## clean NiSi(010) (Pnma setting, b the shortest axis), surface Ni atom (bonded to 4 Si, and to Cl of the adsorbate; 0.2 Å above the adsorbate-free surface's top heavy atom) beside intact adsorbed AlCl3, coverage 0.89 per nm²
r2SCAN on r2SCAN+rVV10 geometries results
remark: the thin slab distorts; the surface is metastable, as it has a lower form
net Bader charge of the nickel atom in the ground state: -0.32 e
Bader charge on core-ionised Ni, counting the hole's positive charge: 0.04 e

## clean (110) surface of NiAl, surface Ni atom (bonded to 6 Al and 4 Ni, and to Br of the adsorbate; 0.2 Å below the adsorbate-free surface's top heavy atom; one of 2 alike) beside reacted HBr (split into Br (on Al and Ni) and H (on Ni)), coverage 1.08 per nm²
r2SCAN on r2SCAN+rVV10 geometries results
remark: other products may be lower
net Bader charge of the nickel atom in the ground state: -1.43 e
Bader charge on core-ionised Ni, counting the hole's positive charge: -0.64 e